DFT results

When an O atom (neighbours Ga at 1.79 Å (which has 3 O), Zn at 1.92 Å (4 O), In at 2.15 Å (5 O); 2.66 Å from the defect) at an O vacancy (charge +1; the missing O was bonded to 1 In and 2 Ga; nearest metals Ga at 1.9 Å, In at 2.2 Å, Ga at 2.6 Å, Zn at 3.2 Å and Zn at 3.3 Å) in low-density amorphous structure of InGaZnO$_4$ at 4.75 grams per cubic centimetre is calculated with LAK on r2SCAN geometries (remark: not checked against measurements; a learned potential made the glass; this form is never the stable one in HSE06), the isotropic ¹⁷O hyperfine coupling is -58.7 MHz, the principal ¹⁷O hyperfine value (smallest in size) is -47.0 MHz, the principal ¹⁷O hyperfine value (middle in size) is -47.2 MHz and the principal ¹⁷O hyperfine value (largest in size) is -81.9 MHz.
We ran r2SCAN on an O atom (neighbours Ga at 1.84 Å (which has 4 O), Ga at 1.92 Å (5 O), Ga at 1.93 Å (3 O); 2.7 Å from the defect) at an O vacancy (charge +1; the missing O was bonded to 3 Ga; nearest metals Ga at 1.9 Å, Ga at 2.3 Å, Ga at 2.5 Å, Ga at 2.7 Å and Ga at 2.9 Å) in Ga$_2$O$_3$ in the amorphous phase (remark: not checked against measurements; a learned potential made the glass; the structure isn't a minimum in HSE06; this form is never the stable one in HSE06) and found that its isotropic ¹⁷O hyperfine coupling is -127 MHz, its principal ¹⁷O hyperfine value (smallest in size) is -117 MHz, its principal ¹⁷O hyperfine value (middle in size) is -117 MHz and its principal ¹⁷O hyperfine value (largest in size) is -148 MHz.
We ran r2SCAN on an O atom (neighbours Ga at 1.83 Å (which has 4 O), Ga at 1.86 Å (3 O), Zn at 2.07 Å (4 O); 2.73 Å from the defect) at an O vacancy (charge +1; the missing O was bonded to 3 Ga; nearest metals Ga at 1.6 Å, Ga at 1.9 Å, Ga at 2.2 Å, Zn at 3.4 Å and Ga at 3.5 Å) in amorphous Ga-Zn oxide (Ga:Zn = 2:1) (remark: not checked against measurements; a learned potential made the glass; this form is never the stable one in HSE06) and found that its isotropic ¹⁷O hyperfine coupling is -32.8 MHz, its principal ¹⁷O hyperfine value (smallest in size) is -21.6 MHz, its principal ¹⁷O hyperfine value (middle in size) is -21.9 MHz and its principal ¹⁷O hyperfine value (largest in size) is -55.1 MHz.
We ran r2SCAN on an O atom (neighbours Zn at 1.88 Å (which has 2 O), Zn at 2.01 Å (3 O), Ga at 2.05 Å (5 O), Zn at 2.23 Å (4 O); 2.55 Å from the defect) at an O vacancy holding one H (charge 0; as H on metal; the missing O was bonded to 4 Zn; nearest metals Zn at 1.8 Å, Zn at 1.8 Å, Zn at 2.2 Å, Zn at 2.7 Å and Zn at 3.3 Å) in non-crystalline Ga-Zn oxide of metal composition Ga:Zn = 1:5 (remark: not checked against measurements; a learned potential made the glass; it may ionize in a larger cell; this form is never the stable one in HSE06) and found that its isotropic ¹⁷O hyperfine coupling is -57.1 MHz, its principal ¹⁷O hyperfine value (smallest in size) is -45.6 MHz, its principal ¹⁷O hyperfine value (middle in size) is -45.8 MHz and its principal ¹⁷O hyperfine value (largest in size) is -79.9 MHz.
We ran r2SCAN on an O atom (neighbours In at 2.05 Å (which has 3 O), In at 2.07 Å (5 O), In at 2.08 Å (5 O); 2.78 Å from the defect) at an O vacancy (charge +1; the missing O was bonded to 3 In; nearest metals In at 1.7 Å, In at 2.2 Å, In at 2.3 Å, In at 3.2 Å and In at 3.6 Å) in non-crystalline In–Ga–Zn oxide with [In]:[Ga]:[Zn] = 10:1:1 (remark: not checked against measurements; a learned potential made the glass; this form is never the stable one in HSE06) and found that its isotropic ¹⁷O hyperfine coupling is -37.5 MHz, its principal ¹⁷O hyperfine value (smallest in size) is -26.2 MHz, its principal ¹⁷O hyperfine value (middle in size) is -26.4 MHz and its principal ¹⁷O hyperfine value (largest in size) is -60.0 MHz.
When an O atom (neighbours Ga at 1.86 Å (which has 3 O), In at 2.20 Å (6 O), In at 2.21 Å (6 O), In at 2.40 Å (6 O); 3.1 Å from the defect) at an O vacancy (charge +1; the missing O was bonded to 1 In and 2 Ga; nearest metals Ga at 1.7 Å, In at 1.9 Å, Ga at 2.6 Å, Ga at 3.3 Å and In at 3.4 Å) in non-crystalline In-Ga oxide of metal composition In:Ga = 1:1 is calculated with HSE06 on r2SCAN geometries (remark: not checked against measurements; a learned potential made the glass; this form is never the stable one in HSE06), the isotropic ¹⁷O hyperfine coupling is -22.8 MHz, the principal ¹⁷O hyperfine value (smallest in size) is -15.9 MHz, the principal ¹⁷O hyperfine value (middle in size) is -16.1 MHz and the principal ¹⁷O hyperfine value (largest in size) is -36.5 MHz.
We ran HSE06 on r2SCAN geometries on an O atom (neighbours Zn at 2.04 Å (which has 5 O), In at 2.06 Å (4 O), In at 2.09 Å (6 O); 2.65 Å from the defect) at an O vacancy (charge +1; the missing O was bonded to 1 In, 1 Ga and 2 Zn; nearest metals Ga at 1.8 Å, In at 2.0 Å, Zn at 2.6 Å, Zn at 2.8 Å and Zn at 2.9 Å) in amorphous In-Ga-Zn oxide (In:Ga:Zn = 3:1:2) (remark: not checked against measurements; a learned potential made the glass; the structure isn't a minimum in HSE06; this form is never the stable one in HSE06) and found that its isotropic ¹⁷O hyperfine coupling is -65.0 MHz, its principal ¹⁷O hyperfine value (smallest in size) is -44.0 MHz, its principal ¹⁷O hyperfine value (middle in size) is -45.0 MHz and its principal ¹⁷O hyperfine value (largest in size) is -106 MHz.
We ran r2SCAN on an O atom (neighbours Zn at 1.93 Å (which has 4 O), Zn at 2.00 Å (4 O), Zn at 2.02 Å (4 O), In at 2.33 Å (6 O); 3.11 Å from the defect) at an O vacancy (charge +1; the missing O was bonded to 2 In and 2 Zn; nearest metals In at 1.8 Å, Zn at 2.3 Å, Zn at 2.6 Å, In at 2.6 Å and Zn at 3.3 Å) in non-crystalline In-Zn oxide of metal composition In:Zn = 2:1 (remark: not checked against measurements; a learned potential made the glass; it may ionize in a larger cell; this form is never the stable one in HSE06) and found that its isotropic ¹⁷O hyperfine coupling is -52.7 MHz, its principal ¹⁷O hyperfine value (smallest in size) is -35.6 MHz, its principal ¹⁷O hyperfine value (middle in size) is -35.9 MHz and its principal ¹⁷O hyperfine value (largest in size) is -86.5 MHz.